Calculated properties

gaseous Ni(thd)2(C7H18N2) (C7H18N2 has SMILES CN(C)CCCN(C)C), of the crystal in space group P21/c, Z = 4 (primitive cell), ordered model of a disordered structure by r²SCAN on an unrelaxed geometry taken from a crystal → energy of the S = 0 state relative to the S = 1 state 174 kJ/mol
amorphous InGaZnO_x (In/Ga/Zn molar ratio 1/2/1), Zn atom (bonded to 4 O; 3.27 Å from the defect) at an O vacancy (charge 0; the missing O was bonded to 1 In and 2 Ga; nearest metals Ga at 1.5 Å, Ga at 1.6 Å, In at 2.3 Å, Zn at 2.9 Å and Zn at 2.9 Å) by r2SCAN (remark: not checked against measurements; a learned potential made the glass; with the core hole its sign may differ) → initial-state Zn 1s binding-energy shift (relative to its element's mean in the defect-free film) 0.20 eV, initial-state Zn 1s binding-energy shift (relative to the same atom without the defect) -0.02 eV
a 2-atom Ru cluster on Si(111), with one CH3 on each top Si atom by r²SCAN+rVV10 (remark: this method missed its lab check; reactions weren't searched for, so a lower one may exist) → energy of a form that breaks surface bonds, relative to the lowest intact form 1.73 eV
third transition state in the aqueous cleavage of the Si-Si bond of SiF3-SiH(SiH3)2 (a cluster model of silicon) by water, 3 further explicit waters, in pure water, associative path; at this point: Si-O breaks and H transfer by B3LYP-D4/C-PCM → Si-Si distance (bond to the leaving group) 2.350 Å, magnitude of the imaginary frequency 63 cm-1
a-SiO₂ slab with a surface OH concentration of 4.1 per nm², reaction (O)2Al(OiPr)* + H2O → (O)2Al(OH)* + iPrOH (co-reactant's ligand exchange; following O-H* + AlMe2(OiPr) → O-AlMe(OiPr)* + CH4 and then O-H* + O-AlMe(OiPr)* → (O)2Al(OiPr)* + CH4; the grafted Al is bonded to two O, one OH and one Si of the surface), in-plane supercell area of 1.45 nm² by r²SCAN+rVV10 (remark: one patch of a glass that a learned potential made) → H-O distance at the transition state (a bond that the reaction forms) 1.29 Å, Al-O distance at the transition state (a bond that the reaction forms) 1.84 Å, O-H distance at the transition state (a bond that the reaction breaks) 1.19 Å, Al-O distance at the transition state (a bond that the reaction breaks) 1.79 Å, lower bound on the transition state's imaginary frequency 969 cm-1
rock-salt MgO, oxygen self-interstitial, spin magnetic moments of 0 and 1 μB in charge states 0 and -1, respectively by DD-r²SCAN (remark: one charge is never the lowest (negative U)) → transition level above valence band (0/-1) 6.22 eV, transition level below conduction band (0/-1) 2.40 eV
β-Si3N4(0001) with 6.0 NH2 and 6.0 NH per nm², reaction N-SiHCl2* + NH2 → N-SiCl2* + NH3 (hydrogen abstraction by a radical; following N-H* + SiHCl3 → N-SiHCl2* + HCl; the grafted Si is bonded to one NH of the surface), 1.50 nm² cell by transition-state theory on HSE06-D3(BJ)//r²SCAN+rVV10 with a CCSD(T) cluster correction (remark: not checked against measurements) → log10 of the rate of crossing the barrier in s⁻¹ (from the gas at 1 Torr, per free site, 100 °C) 1.9, log10 of the rate of crossing the barrier in s⁻¹ (from the gas at 1 Torr, per free site, 200 °C) 2.2, log10 of the rate of crossing the barrier in s⁻¹ (from the gas at 1 Torr, per free site, 300 °C) 2.4, log10 of the rate of crossing the barrier in s⁻¹ (from the gas at 1 Torr, per free site, 400 °C) 2.6, log10 of the rate constant of crossing the barrier in s⁻¹ (from the adsorbed state, 100 °C) 8.3, log10 of the rate constant of crossing the barrier in s⁻¹ (from the adsorbed state, 200 °C) 8.9
reaction SiHCl3* → SiHCl2* + Cl* on Si-terminated PtSi(011) (axes b < a < c) precovered with 3.8 CH2CHCH2 per nm², in-plane cell area 1.58 nm² by rev-vdW-DF2 (remark: this method missed its lab check on clean surfaces' barriers; the barrier may be too high, as the path starts above the reactants' lowest state; the layer rearranges into a higher form than its reference, and a lower one may exist; DFT didn't follow the whole path; the clean surface's value is doubtful) → energy of the transition state less that on the clean surface, both relative to the gas 0.98 eV
CuCl2(001), reaction Cu(acnac)* + Cl* + Hacnac(g) → Cu(acnac)2* + HCl(g) (acnac = 4-iminopent-2-en-2-olate) at a top Cu atom (originally bonded to 4 Cl), 1.67 nm² cell by RPBE//r²SCAN+rVV10 (remark: not checked against measurements; a lower magnetic state may exist; a state is an ion pair, not a neutral adsorbed molecule; a state may be metastable; an electron also moves, which the equation doesn't show; its electronic state is in doubt) → reaction energy of the ligand's uptake 0.08 eV
reaction Si2H6* → 2 SiH3* on Ni-terminated δ-Ni2Si(100) (axes b < a < c) precovered with 5.7 Cl per nm², in-plane cell area 1.05 nm² by RPBE//rev-vdW-DF2 (remark: the layer rearranges into a higher form than its reference, and a lower one may exist; it may split as it lands; a lower path, on which other bonds change too, may exist) → activation barrier from the adsorbed reactant 1.46 eV
an O vacancy near the interface of amorphous SiO2 on monolayer MoS2, 3.2 Å into the amorphous SiO2 from interface 1, total charge +1, reaction: Si-H-Si → Si-Si + H on a nearby anion by HSE06+D3(BJ) (remark: one path at one site in one model; not checked against measurements) → forward barrier 2.22 eV
clean Ta(110), surface Ta atom (bonded to H and 10 Ta, and to Si of the adsorbate; 0.1 Å above the adsorbate-free surface's top heavy atom; one of 4 alike) beside the adsorbed product of the step Si2H6 → SiH3* + SiH3*, adsorbate coverage of 0.81 per nm² by RPBE ΔSCF on r²SCAN+rVV10 geometries (remark: its lab check passed, but had no case like this; the product may have lower forms) → core-level Ta 4f7/2 binding energy (from the Fermi level, calibrated to one measured line) 21.88 eV, core-level Ta 4f7/2 binding-energy shift (relative to the substrate's own line) 0.31 eV